Calculations on tetragonal Ba3Sc2O6 in No. 139 with PBEsol yield a compression modulus of 103 GPa.
With BEEF-vdW, we obtain for tetragonal NbZn2Ga in No. 123 a mean density of states in a window of roughly ±0.2 eV centred on EF of 0.226 states/eV per atom, a mean carrier speed at the Fermi energy of 7.047 10⁵ m/s, a VRH shear modulus G of 77.53 GPa, an aggregate Young's modulus Y (VRH) of 191.6 GPa, a C11 of 213.9 GPa and a C12 of 81.14 GPa.
Calculations on trigonal ordered In0.25Ga0.75P0.5As0.5 in No. 156 (under an applied pressure of 4 GPa) with HSE06 yield a calculated band gap of 1.53 eV.
Calculations on 1T-NbSe2 in P-3m1 (+5.4% shear strain between [11-20] and [0001]) with BEEF-vdW yield a mean density of states in a window of roughly ±0.2 eV centred on EF of 0.641 states/eV per atom, a mean carrier speed at the Fermi energy of 4.254 10⁵ m/s, an energy relative to the unstrained structure of 1.296 meV per atom and a shearing stress of 0.323 GPa.